formula, space group, system, functional, remark, defect concentration nd that lowers κL by 10% at 300 K [per cm³], defect concentration nd that lowers κL by 50% at 300 K [per cm³]
4H-SiC, P63mc, "Ni on Si's site, 4H polytype, hexagonal (h) Si site, charge -1, 3 unpaired electrons, no free-carrier scattering, averaged over directions", HSE06 (partly with r²SCAN force constants) + T-matrix and Boltzmann transport, "the same calculation in r2SCAN missed its lab check on dopants that give free carriers; the defect's scattering is probably a little low; leaves out scattering by the defect's spin or reorientation; from a small supercell, whose images affect the defect strongly", 4.6e+18, 9.9e+19